Simulation summary

Compound, Symmetry, Method, Energy of mixing from TiCl4 and TiBr4 in the C2/c structure [meV/atom]
TiBrCl3, P1, r2SCAN+D3(BJ), 3.002